Computed values

Formula & System & Functional & Remark & Δ$_{r}$H(298 K) [eV] \\
\hline
reaction Ru(C6H6)(tmm)(g) + 4 NH3(g) → Ru(s) + C6H6(g) + 4 HCN(g) + 7 H2(g) & tmm: trimethylenemethane & ωB97M-V with measured sublimation enthalpies & this method missed its lab check & 5.22 \\
balanced reaction Mo(C$_{6}$H$_{6}$)$_{2}$(g) + 3 (CH$_{3}$)$_{3}$CNH$_{2}$(g) ⟶ Mo(s) + 9 C$_{2}$H$_{4}$(g) + 3 CH$_{3}$CN(g) & - & ωB97M(2) with measured sublimation enthalpies & the same calculation in ωB97M-V missed its lab check & 8.41 \\
the reaction Rh(cod)Cp(g) + 29 N2O(g) → Rh(s) + 13 CO2(g) + 11/2 H2(g) + 29 N2(g) + 3 H2O(g) & cod: 1,5-cyclooctadiene & ωB97M-V with measured sublimation enthalpies & this method missed its lab check & -88.51 \\